First-principles data

Formula  Case  Functional  Remark  Result
low-cristobalite SiO2(101) (single-silanol coverage: 4.9 nm⁻²)  band of the bend of CH bonded to two C and Hf (the 5th highest in wavenumber of 5 such; 3 modes per cell) at the reacting site before the step O-Hf(C5H5)(NMe2)2* → O-HfH(C5H5)(NMe2)* + MeN=CH2 (earlier: HfCp(NMe2)3 binds at O-H and loses NMe2 as HNMe2), A_cell = 1.6 nm²  GGA-PBEsol  not checked against measurements; rough, from few k-points  sum of the two in-plane components of the infrared intensity per cell 160 km/mol
bare silicon (001) surface with a 2×1 reconstruction  band of the P-H stretch of PH2 bonded to Ge (one mode per cell) at the reacting site after the step PH3(g) → PH2* + H* (at the two atoms of one dimer (bare Ge and bare Ge)), A_cell = 2.4 nm²  GGA-PBEsol  not checked against measurements; the product may have lower forms  IIR per cell (E ⊥ surface) 0.1 km/mol
β-Si3N4(0001) with 6.0 NH2 and 6.0 NH per nm²  band of the scissor of SiH2 bonded to I and N (one mode per cell) at the reacting site after the step N-H* + SiH2I2 → N-SiH2I* + HI, 1.5 nm² cell  rev-vdW-DF2  not checked against measurements; the product may have lower forms  IIR per cell (E ⊥ surface) 2.9 km/mol